Computed values

- monoclinic Zr2SnPtS8 [C2/m, #12]: r2SCAN+D3(BJ) mean distance from Pt to its 6 nearest neighbours 2.426 Å, mean distance from Sn to its 6 nearest neighbours 2.564 Å
- monoclinic NiPtAs4 [P2_1/c, #14]: GGA-PBEsol mean distance from Pt to its 6 nearest neighbours 2.485 Å, mean distance from Ni to its 6 nearest neighbours 2.387 Å
- monoclinic PdPtHgTe3 [C2/m, #12]: GGA-PBEsol mean distance from Pt to its 6 nearest neighbours 2.697 Å, mean distance from Pd to its 6 nearest neighbours 2.711 Å